Task: estimate the GGA-PBEsol result for diffusion of Hf along the fcc Cu Σ5 (310)[001] symmetric tilt GB (remark: the same calculation in r2SCAN missed its lab check; may depend on the cell's width).
Answer: E$_{m}$ of the Hf interstitial/interstitialcy along [001] 1.74 eV and E$_{m}$ of the Hf interstitial/interstitialcy along [1$\bar{3}$0] 1.98 eV